First-principles data

At the transition-state theory on optB88-vdW//r2SCAN+rVV10 level, MoF6 adsorbed on uncovered WC(0001) terminated by W (supercell area 0.88 nm², p$_{gas}$ = 10 Pa) (remark: not checked against measurements) shows a log10 of the equilibrium fractional coverage by the intact molecule, ignoring reactions (250 °C) of 0.0.
At the transition-state theory on r2SCAN+rVV10 level, triisobutylaluminium adsorbed on a full inhibitor layer of butanethiol (bound by BuSH → C4H9S* + ½ H2; 6.1 per nm²) on W(110) (clean surface) (supercell area 1.48 nm², p$_{gas}$ = 10 Pa) (remark: not checked against measurements; with estimated vibrations) shows a log10 of the equilibrium fractional coverage by the intact molecule, ignoring reactions (250 °C) of -11.1.
At the transition-state theory on r2SCAN+rVV10 level, H2 adsorbed on Ru(dmpd)2-dosed a-Ta$_2$O$_5$, 4.7 OH/nm², i.e. O-H* + Ru(dmpd)2 → O-Ru(dmpd)* + Hdmpd (supercell area 1.27 nm², p$_{gas}$ = 10 Pa) (remark: not checked against measurements; one patch of a glass that a learned potential made; the precursor's own reaction is doubtful; the reference surface relaxed to a lower form; the slab has a lower form) shows a log10 of the equilibrium fractional coverage by the intact molecule, ignoring reactions (250 °C) of -7.1.
At the transition-state theory on HSE06-D3(BJ)//r2SCAN+rVV10 level, MoO2Cl2 adsorbed on a full inhibitor layer of aniline (bound by aniline + NH2* → C6H6N* + NH3; 3.8 per nm²) on aminated m-HfO$_2$(001) (3.8 μ-NH$_2$ and 3.8 μ-OH per nm²) (supercell area 1.06 nm², p$_{gas}$ = 10 Pa) (remark: not checked against measurements; the slab has a lower form; with estimated vibrations) shows a log10 of the equilibrium fractional coverage by the intact molecule, ignoring reactions (400 °C) of -8.0.
At the transition-state theory on optB88-vdW//r2SCAN+rVV10 level, tricarbonyl(trimethylenemethane)ruthenium adsorbed on a full inhibitor layer of butylphosphonic acid (bound by BuPO3H2 → PC4H10O3* + H*; 2.8 per nm²) on wurtzite-type CoO(0001) surface with a bridging OH coverage of 5.7 nm⁻² (model of the native oxide of Co) (supercell area 1.40 nm², p$_{gas}$ = 10 Pa) (remark: not checked against measurements; this method nearly closes the oxide's gap; with estimated vibrations) shows a log10 of the equilibrium fractional coverage by the intact molecule, ignoring reactions (250 °C) of -6.2.
According to transition-state theory on optB88-vdW//r2SCAN+rVV10, tricarbonyl(trimethylenemethane)ruthenium adsorbed on a full inhibitor layer of butylphosphonic acid (bound by BuPO3H2 → PC4H10O3* + ½ H2; 4.8 per nm²), less one molecule per cell, on Pt(111) (clean surface) (supercell area 1.67 nm², p$_{gas}$ = 10 Pa) (remark: not checked against measurements; the reference layer relaxed to a lower form; with estimated vibrations) has a log10 of the equilibrium fractional coverage by the intact molecule, ignoring reactions (250 °C) of -5.7.
According to transition-state theory on optB88-vdW//r2SCAN+rVV10, MoCl5 adsorbed on clean β-Mo$_2$N-type tetragonal W$_2$N(001) (supercell area 1.46 nm², p$_{gas}$ = 10 Pa) (remark: not checked against measurements; its electronic state is in doubt; the slab has a lower form) has a log10 of the equilibrium fractional coverage by the intact molecule, ignoring reactions (250 °C) of 0.0.
At the transition-state theory on r2SCAN+rVV10 level, tetrakis(dimethylamido)hafnium adsorbed on a full inhibitor layer of (dimethylamino)trimethylsilane (bound by SiMe3(NMe2) → SiC5H14N* + ½ H2; 2.2 per nm²) on Ru(10$\bar{1}$0) (clean surface) (supercell area 0.92 nm², p$_{gas}$ = 10 Pa) (remark: not checked against measurements; crowded by its periodic images; its electronic state is in doubt; r2SCAN+rVV10's magnetism here may be an artefact; the inhibitors move aside, over an unknown barrier; with estimated vibrations) shows a log10 of the equilibrium fractional coverage by the intact molecule, ignoring reactions (250 °C) of -5.4.
According to transition-state theory on r2SCAN+rVV10, Mo(CO)6 adsorbed on a full inhibitor layer of trimethoxy(phenyl)silane (bound by SiPh(OMe)3 → SiC8H11O2* + CH3O*; 1.1 per nm²) on bare TiN(100) (1.78 nm² cell, gas at 10 Pa) (remark: not checked against measurements; with estimated vibrations) has a log10 of the equilibrium fractional coverage by the intact molecule, ignoring reactions (250 °C) of -4.2.
According to transition-state theory on r2SCAN+rVV10, tricarbonyl(trimethylenemethane)ruthenium adsorbed on a full inhibitor layer of butyl(dimethylamino)dimethylsilane (bound by SiMe2(nBu)(NMe2) → SiC8H20N* + ½ H2; 1.3 per nm²), less one molecule per cell, on Cu(111) (clean surface) (supercell area 1.48 nm², p$_{gas}$ = 10 Pa) (remark: not checked against measurements; with estimated vibrations) has a log10 of the equilibrium fractional coverage by the intact molecule, ignoring reactions (250 °C) of -2.4.
According to transition-state theory on optB88-vdW//r2SCAN+rVV10, tetrakis(dimethylamido)hafnium adsorbed on a full inhibitor layer of (dimethylamino)trimethylsilane (bound by SiMe3(NMe2) + H* → SiC3H9* + C2H7N; 2.3 per nm²), less one molecule per cell, on rutile SnO$_2$(110) with 4.7 nm⁻² terminal OH and 4.7 nm⁻² bridging OH (supercell area 1.29 nm², p$_{gas}$ = 10 Pa) (remark: not checked against measurements; sensitive to the slab's thickness; with estimated vibrations) has a log10 of the equilibrium fractional coverage by the intact molecule, ignoring reactions (250 °C) of -2.3.
At the transition-state theory on ωB97M-V//r2SCAN+rVV10 level, GaCl3 adsorbed on a full inhibitor layer of (dimethylamino)trimethylsilane (bound by SiMe3(NMe2) + H* → SiC3H9* + C2H7N; 2.8 per nm²) on amorphous SiO2 with 4.1 OH per nm² (1.45 nm² cell, gas at 10 Pa) (remark: not checked against measurements; one patch of a glass that a learned potential made; the slab has a lower form; with estimated vibrations) shows a log10 of the equilibrium fractional coverage by the intact molecule, ignoring reactions (250 °C) of -7.1.